compound  symmetry  system  theory  result
CsSmSiS4  #19  at 600 K  r²SCAN+rVV10  median speed (heat carriers along the worst direction) 1.2 km/s; median lifetime (heat carriers along the worst direction) 6.9 ps
CrPSe3S  C2/m  at 600 K  r²SCAN+rVV10  median speed (heat carriers along the worst direction) 1.2 km/s; median lifetime (heat carriers along the worst direction) 22 ps
gamma-MnO2  #12  at 300 K  r²SCAN+U  median speed (heat carriers along the worst direction) 3.1 km/s; median lifetime (heat carriers along the worst direction) 30 ps
BiInSe2  R3m  at 300 K  r²SCAN+rVV10  median speed (heat carriers along the worst direction) 0.83 km/s; median lifetime (heat carriers along the worst direction) 15 ps
Na2Mo2O7  #64  at 300 K  r2SCAN  median speed (heat carriers along the best direction) 2.5 km/s; median lifetime (heat carriers along the best direction) 2.3 ps
PdPS  #60  at 300 K  r²SCAN+rVV10  median speed (heat carriers along the worst direction) 1.4 km/s; median lifetime (heat carriers along the worst direction) 100 ps
HfSe2  #166  at 300 K  r²SCAN+rVV10  median speed (heat carriers along the best direction) 2.2 km/s; median lifetime (heat carriers along the best direction) 24 ps
tetradymite-type Sb2Te2Se  -  at 300 K  r²SCAN+rVV10  median speed (heat carriers along the worst direction) 0.88 km/s; median lifetime (heat carriers along the worst direction) 67 ps